Simulation summary

* ordered In0.6Al0.4As0.6Sb0.4 (space group R3m), +3% biaxial strain parallel to (10-10): r2SCAN+SOC volume 29.9 Å^3/atom
* Ti6IrSb (space group Pm-3): rMS-RPBEl volume 16.6 Å^3/atom
* LaLuCu2O4 (space group P-3m1): SevenNet-l3i5+D3(BJ) (machine-learned potential) volume 16.1 Å^3/atom
* CsSrTlCl6 (space group P312): r2SCAN+SOC volume 38.1 Å^3/atom
* Ti3NbMoGe3 (space group P4mm): DFT-HSE06 volume 16.1 Å^3/atom
* CaGa4 (space group I4/mmm): vdW-DF volume 22.5 Å^3/atom
* Li3HfZr2Se6 (space group P-31m): PET-OMAD-S (machine-learned potential) volume 19.3 Å^3/atom
* MgSnCu3Ag (space group R3m): DFT-HSE06 volume 16.0 Å^3/atom
* InPb (space group Fddd): AM05 volume 28.6 Å^3/atom
* Ba2Mg2SeS3 (space group Pmm2), +1% uniaxial strain along [001]: DFT-PBEsol volume 25.5 Å^3/atom
* Ru2NiAl3 (space group P-3m1), +1.5% biaxial strain parallel to (0001): DFT-r2SCAN volume 13.0 Å^3/atom
* ordered Cs0.5K0.5Br (space group R-3m), at 3 GPa: SG4 volume 35.4 Å^3/atom